crystal  space group  system  functional  remark  result
zinc-blende gallium(III) arsenide  -  calcium substitutional on gallium  DD-RSH-CAM  a lower state may be missing; spin-orbit coupling matters here, and is left out; may be too deep; this method missed its lab check  (0/-1) charge transition level above the VBM 0.37 eV; (0/-1) charge transition level below the CBM 1.20 eV
diamond cubic silicon  Fd-3m  substitutional iron, charge 0, spin 2, about Cs symmetry, nucleus: Si with 4 Si at 2.34 to 2.36 Å, 3.87 Å from the atom with the most spin, mean of 2 alike  DD-PBE0 on HSE06 geometries  -  Voronoi atomic spin population ρ 0.028 electrons
β-Si3N4(0001) with 6.0 OH/nm² and 6.0 NH/nm²  -  reaction N-H* + Hf(NO3)4 → N-Hf(NO3)3* + HNO3, 1.50 nm² supercell  HSE06-D3(BJ)//r2SCAN+rVV10  r2SCAN+rVV10 missed its lab check on barriers; includes a surface proton's move; other bonds change too; the slab has a lower form  activation barrier relative to the adsorbed state 2.38 eV
aqueous cleavage of the Si-O bond of Si(CH3)-O at a corner of the cage Si4O6, whose other corners bear H (a cluster model of a low-k organosilicate) by acid hydrolysis with H3O⁺  -  3 additional explicit water molecules, 1 M etchant, associative pathway, not the lowest path found  r2SCAN-D4/SMD//B3LYP-D4  this method missed its lab check; probably too high, as the hydronium must stay beside the bond  largest free energy barrier at 25 °C measured from the reactants or any preceding minimum 85.0 kJ mol⁻¹
loss of Cl⁻ from AlCl2(OH) on gas-phase electron attachment to leave neutral AlCl(OH)  -  -  PBE0-D3(BJ)//ωB97X-D3(BJ)  not checked against measurements  thermochemical reaction threshold ΔE(0 K) 1.36 eV
am-InGaZnO4  -  Zn atom (bonded to 4 O; 3.71 Å from the defect) at interstitial H (charge -1; as H on metal; nearest metals In at 1.9 Å, In at 2.0 Å, Zn at 3.3 Å, Zn at 3.3 Å and Ga at 3.3 Å)  LAK on r2SCAN geometries  such values missed their lab check; a learned potential made the glass; usually not the lowest form at this charge  ⁶⁷Zn quadrupolar coupling constant C_Q -20.8 MHz
gaseous SiHMe  -  name: hydrido(methyl)silicon  CCSD(T)//ωB97X-D3(BJ)  -  EA_ad 0.70 eV
SiHI2(a) → SiI2(a) + H(a) on the Si-terminated (111) face of TiSi2, Strukturbericht C54  -  -  harmonic transition-state theory on RPBE//rev-vdW-DF2  -  log10 of the forward rate constant in s⁻¹ at 200 °C 10.4; log10 of the forward rate constant in s⁻¹ at 300 °C 10.8; log10 of the forward rate constant in s⁻¹ at 400 °C 11.1; base-10 logarithm of the per-site reverse rate constant in s⁻¹ at 300 °C and unit coverages 10.5
clean (-111) surface of monoclinic HfO2  -  one impact of a neutral 50 eV Ar atom, incident along the normal, on a line that passes 0.83 Å from O 1.0 Å below the top and 1.46 Å from Hf 1.5 Å below the top, slab at 0 K  PBEsol on r2SCAN geometries  not checked against measurements; one trajectory, not a mean  net energy change of the relaxed slab plus any departed species at rest, relative to the pristine slab and the free projectile 0.96 eV
nitrogen substituting for oxygen in amorphous indium zinc oxide with In:Zn = 1:5  -  mean over sites, EF = Ec, versus ½N2 and ½O2  HSE06 (relaxed in HSE06)  a learned potential made the glass; not checked against measurements, and a related check on crystals missed  defect formation energy, q = +1 5.25 eV; defect formation energy, q = 0 4.72 eV; defect formation energy, q = -1 4.03 eV
clean NiAl(110) surface  -  surface Al atom (bonded to 6 Ni and 3 Al, and to Cl and W of the adsorbate; 0.1 Å above the adsorbate-free surface's top heavy atom) beside reacted WCl6 (split into Cl4W (on Al and Ni) and 2 × Cl (on Al and Ni)), surface concentration Γ = 1.08 nm⁻²  r2SCAN ΔSCF on r2SCAN+rVV10 geometries  its lab check passed, but had no case like this; its calibration, in a metal, may not carry over; other products may be lower  Al 2p3/2 core-level binding energy relative to EF (calibrated against one experimental peak) 72.92 eV
ZrCl3  P63/mcm  -  rev-vdW-DF2  has imaginary modes; open d shells are described poorly without a U  energy above this structure for a polymorph in space group C2/m 0.045 eV atom⁻¹
zinc-blende boron phosphide  F-43m  carbon substitutional on boron, under the most favourable growth conditions for the dopant, Δμ_C = 0 eV and Δμ_B = -0.96 eV relative to the elemental phases  r2SCAN with HSE06 band edges  not checked against measurements  formation energy at the VBM for charge state +1 0.32 eV; formation energy at the VBM for charge state 0 2.21 eV; defect formation energy E^f for a mid-gap Fermi level 1.30 eV
gaseous InMe2(CH2tBu)  -  name: dimethyl(neopentyl)indium  binary-encounter-Bethe (BEB) theory on Hartree-Fock orbitals with an ωB97M-V threshold  not checked against measurements  maximum total electron-impact ionization cross section 23.5 Å²; electron ionization (EI) cross-section peak energy 74 eV
silylated alpha-cristobalite SiO2 (101) surface, 2.4 O-SiMe3 and 2.4 OH per square nanometer  -  etch step (*O)Si(CH3)3 + H2O(g) → *OH + Si(CH3)3(OH)(g) (H2O breaking the last Si-O back bond), 1.63 nm² surface cell  transition-state theory on rev-vdW-DF2//r2SCAN+rVV10  r2SCAN+rVV10 missed its lab check on barriers; a higher saddle may lie on the way  log10 of the gas-surface reaction rate per open site in s⁻¹ at 1 Torr and 250 °C, gas phase as the initial state -8.3; log10 of the gas-surface reaction rate per open site in s⁻¹ at 1 Torr and 600 °C, gas phase as the initial state -4.3; log10 of the kinetic constant in s⁻¹ for the adsorbed molecule passing over the barrier at 25 °C -16.5; log10 of the kinetic constant in s⁻¹ for the adsorbed molecule passing over the barrier at 250 °C -4.3; log10 of the kinetic constant in s⁻¹ for the adsorbed molecule passing over the barrier at 600 °C 2.2
CH3CH(CH2)OH* → CH3C(CH2)OH* + H* on Co(0001)  -  -  RPBE//rev-vdW-DF2  not checked against measurements  energy of reaction with all species adsorbed separately -0.15 eV
gaseous PdH2⁻  -  anion of: palladium dihydride  ωB97M-V//ωB97X-D3(BJ)  -  ground-state multiplicity 2
scandium trialuminide  Pm-3m  fluorine interstitial, lowest-energy site, F coordinated by 3 Al and 1 Sc  r2SCAN  -  partial charge on fluorine from Bader analysis -1.10 e; V_Bader(F) 10.4 Å³
gas-phase dissociative electron attachment e⁻ + SiMe2(OMe) → SiMe(OMe)⁻ + CH3  -  -  B2GP-PLYP-D3(BJ)//ωB97X-D3(BJ)  not checked against measurements  thermochemical reaction threshold ΔE(0 K) 2.12 eV
two-atom system of uncharged B and Ga in free space  -  lowest electronic state obtained, classical binary collision, repulsive part of the potential only, boron on gallium at rest, incident energy in the lab frame  scalar-relativistic r2SCAN  not checked against measurements  Sn at 116 eV 53.9 eV Å²; Sn at 347 eV 86.9 eV Å²; Sn at 1155 eV 130 eV Å²; Sn at 3465 eV 156 eV Å²
short-circuited capacitor of tetragonal P4mm BaTiO3(001) with VN(001) electrodes  -  17 cation planes thick, ending in TiO2, rock-salt VN strained to fit the film, abrupt single-domain model  HSE06 band edges on the r2SCAN+rVV10 line-up  this method missed its lab check; carriers spilled into the film in r2SCAN+rVV10, so barriers and fields reflect a pinned band edge, not the interface  n-type Schottky barrier with polarisation pointing away from the interface 0.29 eV; Φn (P pointing toward the interface) 0.18 eV; depth of the valence-band maximum below the electrode Fermi level (P away from the interface) 3.04 eV; hole barrier Φh at the interface with positive bound polarization charge 3.14 eV
NbBr2* → NbBr* + Br* on the Si-terminated NbSi2(10-12) surface  -  -  r2SCAN+rVV10//rev-vdW-DF2  the same calculation in rev-vdW-DF2 missed its lab check; the surface itself rearranges  Ea from the adsorbed reactant 0.32 eV
gas-phase reaction MoCl5 + cyclo[OSiH2OSiH2OSiH2] → Mo(OSiH2OSiH2OSiH2Cl)Cl4  -  second reactant: a molecular model of a siloxane ring of three Si; surface modeled: silica  PW6B95-D3(BJ)//ωB97X-D3(BJ)  not checked against measurements  H(TS) − H(separated reactants) at 298 K on the doublet (S = 1/2) surface 39.5 kJ mol⁻¹
AlH3I* → AlH3* + I* on Cu(111)  -  -  harmonic transition-state theory on optB88-vdW//rev-vdW-DF2  the same calculation in rev-vdW-DF2 missed its lab check on barriers; a bond is so stretched that an adsorbate may be little more than its pieces  log10 of the forward rate constant in s⁻¹ at 200 °C 11.4; log10 of the forward rate constant in s⁻¹ at 300 °C 11.6; log10 of the forward rate constant in s⁻¹ at 400 °C 11.8
F on O's site in amorphous In-Ga-Zn oxide (In:Ga:Zn = 1:1:4)  -  at an O site originally bonded to Ga at 1.86 Å, Zn at 2.06 Å, In at 2.09 Å, Fermi level at the conduction band minimum, against ½F2 and ½O2  HSE06 (relaxed in HSE06)  a learned potential made the glass; not checked against measurements; one site in one model; may include the glass's own relaxation  defect formation energy, q = +1 -1.07 eV
hexagonal lanthana  -  carbon interstitial  HSE06  r2SCAN misplaces the host's 4f levels; a lower state may be missing; the host's gap may be too narrow; this method missed its lab check  (+4/+2) charge transition level above the VBM 2.96 eV; (+4/+2) charge transition level below the CBM 2.31 eV; (+2/0) charge transition level above the VBM 3.00 eV; (+2/0) charge transition level below the CBM 2.27 eV
a-InGaZnO (In:Ga:Zn = 3:1:2)  -  24 Zn atoms, melt-quench model no. 2, without defects  r2SCAN  such values missed their lab check; a learned potential made the glass  mean absolute ⁶⁷Zn NQCC (C_Q) over all Zn nuclei 19.6 MHz; average absolute ⁶⁷Zn NQCC (C_Q) across the 20 sites bonded to 4 O atoms 19.4 MHz; average absolute ⁶⁷Zn NQCC (C_Q) across the 4 sites bonded to 5 O atoms 20.4 MHz
aqueous [BiF4(H2O)]⁻  -  distorted square pyramidal, singlet  ωB97M-V/SMD//B3LYP-D4 with no outer waters  -  ε_HOMO -10.223 eV; LUMO energy (may be a diffuse state) 1.010 eV; solvation energy from a continuum solvent model -346.2 kJ mol⁻¹; molecular dipole moment referenced to the center of mass 12.19 D
a Si dangling bond (backed by two Si and one O) with added SH near the interface of HfO2 on Si(001)  -  0.5 Å into the Si from interface 1, the upper (001) face of Si against HfO2  HISS  one site in one model; shallow levels aren't counted; a lower structure may be missing; the passivant also bonds to other atoms  q for all EF within the Si band gap 0.00 e
pristine W(110)  -  reaction [C2H5O]* + HfI4 → I* + [C2H5O]HfI3 at a full inhibitor layer of ethanol (bound by EtOH → C2H5O* + ½ H2; 6.7 per nm²), supercell area 1.48 nm², p_gas = 10 Pa  transition-state theory on r2SCAN+rVV10  not checked against measurements; a lower path may exist; from a constrained structure, not a true saddle; the separated products may be too high; with estimated vibrations  log10(net TOF / s⁻¹) at 150 °C, without competing reactions -2.0; log10(net TOF / s⁻¹) at 250 °C, without competing reactions -2.0; log10(net TOF / s⁻¹) at 350 °C, without competing reactions -2.0
gas-phase dissociation MoCp2(OMe)⁺ → MoCp(OMe)⁺ + Cp  -  -  ωB97M-V//ωB97X-D3(BJ)  not checked against measurements  dissociation energy D_0 3.72 eV
interstitial H near the interface of SiO2 on the polar faces of GaN  -  2.2 Å into the GaN from interface 2, the N face, (000-1), of GaN against SiO2, bonded to 1 N at charge +1, bonded to 3 Ga at charge -1, Fermi level at the VBM of GaN, against H2 molecules  r2SCAN  one site in one model; not checked against measurements  formation energy (q = +1) -0.91 eV; formation energy (q = 0) 2.78 eV; formation energy (q = -1) 3.94 eV